Simulation summary

According to r2SCAN, RbIrS2 in R-3m has a directionally averaged hole effective mass (harmonic mean) of 0.859 m₀.

At the SevenNet-l3i5 (machine-learned potential) level, BaPdAlSi2 in I4mm shows an arithmetic mean of the Voigt and Reuss shear moduli of 28.24 GPa, an isotropic Young's modulus in the Voigt–Reuss–Hill (VRH) scheme of 75.83 GPa, a C11 of 113.9 GPa, a C12 of 51.65 GPa, a C13 of 66.75 GPa and a C33 of 129.2 GPa.

According to SCAN, LiGaC in F-43m (fixed LiAlC cell) has a computed direct gap E_g,dir of 2.393 eV.

At the HISS+SOC level, MgCdZnTe3 in Imm2 shows a computed E_gap of 2.22 eV.

Measurements on unstrained C (diamond, Fd-3m) find a thermal conductivity of 2000 W/(m K). At the PBEsol level, C in Fd-3m (+3% shear strain between [110] and [001]) shows a lowest zone-center optical phonon frequency (negative if imaginary) of 1267 cm-1, a lattice thermal conductivity at 300 K, averaged over x, y and z of 2295 W/m-K and an average lattice thermal conductivity of the isotopically pure crystal at 300 K of 3169 W/m-K.

At the r2SCAN level, Li4HfPtO6 in C2 shows a highest phonon frequency at q = 0 for the cell used in the calculation of 625.3 cm-1 and a mixing energy relative to Li2PtO3 and Li2HfO3 in the C2/m structure of 4.412 meV/atom.

According to r2SCAN, Sr3Ti2ZrO9 in P-3m1 (+2.4% (0001) biaxial strain, out-of-plane dimension fixed) has an average in-plane stress (tensile positive) of 9.237 GPa.

At the vdW-DF3-opt1 level, RbCdP in P63/mmc shows an arithmetic mean of the Voigt and Reuss shear moduli of 21.55 GPa, an isotropic Young's modulus in the Voigt–Reuss–Hill (VRH) scheme of 53.15 GPa, a C11 of 91.66 GPa, a C12 of 33.56 GPa and a C13 of 11.81 GPa.